[mBJ] Li4Mg2ON2 [P3m1]: calculated mBJ band gap indirectness (E_dir − Eg) = 0.00 eV
[mBJ] MgZnSi2As4 [I-4]: calculated mBJ band gap indirectness (E_dir − Eg) = 0.00 eV
[mBJ] GaNbO4 [P2/c]: calculated mBJ band gap indirectness (E_dir − Eg) = 0.05 eV
[mBJ] orthorhombic silicon diselenide [Ibam, No. 72]: calculated mBJ band gap indirectness (E_dir − Eg) = 0.20 eV
[mBJ] Sn2TeSe3 [P-3m1, No. 164]: calculated mBJ band gap indirectness (E_dir − Eg) = 0.08 eV